Simulation summary

[r2SCAN+rVV10] GaCdBa₃ in Cmcm: maximum directional plasma frequency ωp,max = 3.14 eV
[r2SCAN+rVV10] chalcopyrite CuTlSe₂: maximum directional plasma frequency ωp,max = 0.28 eV
[r2SCAN+D4] LaZrRh in P4/nmm: maximum directional plasma frequency ωp,max = 4.76 eV, ρλ figure of merit = 11.7 10⁻¹⁶ Ω m², ρλ along the best axis = 10.8 10⁻¹⁶ Ω m², product of bulk resistivity and mean free path along the least favourable axis = 12.1 10⁻¹⁶ Ω m²
[r2SCAN+rVV10] W₆NdSe₈ in R-3: maximum directional plasma frequency ωp,max = 1.97 eV, plasma frequency spread Δωp (max − min) = 1.03 eV
[r2SCAN+rVV10] BiTe in P-3m1: maximum directional plasma frequency ωp,max = 0.39 eV
[r2SCAN+D4] LiZrAs in P4/nmm: maximum directional plasma frequency ωp,max = 3.60 eV, ρλ figure of merit = 22.9 10⁻¹⁶ Ω m², ρλ along the best axis = 17.7 10⁻¹⁶ Ω m², product of bulk resistivity and mean free path along the least favourable axis = 26.7 10⁻¹⁶ Ω m²
[r2SCAN+D4] CdI2-type ZrTe₂: maximum directional plasma frequency ωp,max = 1.72 eV, ρλ figure of merit = 99.7 10⁻¹⁶ Ω m², ρλ along the best axis = 74.8 10⁻¹⁶ Ω m², product of bulk resistivity and mean free path along the least favourable axis = 299.0 10⁻¹⁶ Ω m²